{"formula": "Y-substituted Pbca HfO2 (antipolar orthorhombic), Y/(all cations) = 12.5%, compensating O vacancy site fraction = 3.12%", "case": "0 GPa, Hf28Y4O62 quasirandom supercell, single configuration", "xc": "r2SCAN+rVV10", "V/N_cation [Å3]": 33.75}
{"formula": "wurtzite AlN with Ca on 16.7% of the cation sites and Si on 16.7% of the cation sites", "case": "(0001) film at -1% biaxial strain, one quasi-random Al32Ca8Si8N48 cell", "xc": "r2SCAN+rVV10", "V/N_cation [Å3]": 21.95, "axial ratio": 1.623, "average internal parameter u": 0.3804, "mean biaxial stress (tension positive) [GPa]": -3.9}
{"formula": "wurtzite Al0.67Sc0.33N alloyed with La at 16.7% of the cation sites", "case": "(0001) film, -3% biaxial strain, one Al24Sc16La8N48 SQS", "xc": "r2SCAN+rVV10", "V/N_cation [Å3]": 25.43, "axial ratio": 1.613, "average internal parameter u": 0.3850, "mean biaxial stress (tension positive) [GPa]": -5.9}
{"formula": "Hf0.5Zr0.5O2:Ca (Pca2₁, 3.12% cation-site substitution, 1.56% of O sites vacant for charge balance)", "case": "coherent with the (111) plane of the polar phase at -3% biaxial strain, in its own most stable orientation, one SQS supercell (Zr16Hf15CaO63)", "xc": "r2SCAN+rVV10", "V/N_cation [Å3]": 32.59, "mean biaxial stress (tension positive) [GPa]": -12.5}